Calculated properties

ordered Cd0.5Zn0.5Se (R3m), (11-20) facet, 8.3 Å film; MACE-MPA-0 (machine-learned potential); surface energy σ 0.24 J/m^2
HfPdSi2 (Pmc21), (010) surface, 13.9 Å film; HSE06 (remark: doubtful: it includes the strain energy of another functional's geometry); surface energy σ 2.56 J/m^2
Sc-Ni-Zn compound Sc5Ni4Zn (P4/mmm), (101) facet, 12.4 Å film; r²SCAN; surface energy σ 1.89 J/m^2
ordered PbS0.6Se0.4 (I4/mmm), (110) facet, 12.0 Å film; PBEsol; surface energy σ 0.23 J/m^2
Cu2CdGeSSe3 (Cm), (010) facet, 16.0 Å film; r²SCAN+D3(BJ); surface energy σ 0.73 J/m^2
In3Ga2P3Sb2 (Cm), (010) facet, 6.3 Å film; HISS (remark: doubtful: it includes the strain energy of another functional's geometry); surface energy σ 0.66 J/m^2
Pt-Au compound PtAu2 (P-3m1), (11-20) facet, 7.1 Å film; vdW-DF2 (remark: doubtful: it includes the strain energy of another functional's geometry); surface energy σ 1.00 J/m^2
ε-dititanium nitride, (101) facet, 10.2 Å film; r²SCAN; surface energy σ 2.74 J/m^2
MoPd12 (Im-3), (001) surface, 11.0 Å film; HSE06 (remark: doubtful: it includes the strain energy of another functional's geometry); surface energy σ 1.62 J/m^2
Co3PdNi2 (P3m1), (11-20) surface, 6.3 Å film; MACE-MPA-0 (machine-learned potential); surface energy σ 2.13 J/m^2
Sr-Pd-In compound SrPd4In6 (I-42m), (001) facet, 10.0 Å film; PET-OMat-S (machine-learned potential); surface energy σ 0.82 J/m^2
calcium palladium phosphide (CaPd4P2) (P42/mnm), (001) facet, 9.2 Å film; r²SCAN-L (remark: doubtful: it includes the strain energy of another functional's geometry); surface energy σ 1.18 J/m^2
V-In compound V2In (I4/mmm), (100) facet, 6.3 Å film; LDA (remark: doubtful: it includes the strain energy of another functional's geometry); surface energy σ 2.36 J/m^2
Mg-La-Pt-Ag compound Mg4La2PtAg (Amm2), (010) facet, 4.4 Å film; r²SCAN+SOC (remark: doubtful: it includes the strain energy of another functional's geometry); surface energy σ 0.93 J/m^2
UAu2 (P6/mmm), (10-10) surface, 16.6 Å film; PET-OMat-S (machine-learned potential) (remark: not the ground state); surface energy σ 1.28 J/m^2
tungsten boride (W4B3) (C2/m), (110) facet, 11.8 Å film; r²SCAN+SOC; surface energy σ 3.70 J/m^2
calcium platinum phosphide (CaPt3P) (I4mm), (100) facet, 4.0 Å film; PET-OMat-S (machine-learned potential); surface energy σ 1.00 J/m^2
LiMgBN2 (I-4m2), (100) facet, 11.3 Å film; revTPSS (remark: doubtful: it includes the strain energy of another functional's geometry); surface energy σ 0.70 J/m^2
MnPdAl2 (P4/mmm), (110) surface, 4.0 Å film; r²SCAN (remark: doubtful: it includes the strain energy of another functional's geometry); surface energy σ 1.49 J/m^2
Ca-Rh-Ir-Sn compound CaRhIrSn2 (P4/nmm), (100) facet, 8.8 Å film; HSE06 (remark: doubtful: it includes the strain energy of another functional's geometry); surface energy σ 1.08 J/m^2
Ni4CuAl3 (P4/mmm), (110) surface, 6.1 Å film; PET-OMat-S (machine-learned potential); surface energy σ 1.60 J/m^2
Au-Ag compound Au2Ag3 (R-3m), (0001) facet, 11.8 Å film; r²SCAN; surface energy σ 1.06 J/m^2
Ta-Nb-V compound Ta3NbV (C2/m), (100) facet, 6.6 Å film; PBEsol; surface energy σ 2.85 J/m^2
barium palladium oxide (BaPdO3) (C2/m), (100) facet, 14.6 Å film; PBEsol; surface energy σ 0.44 J/m^2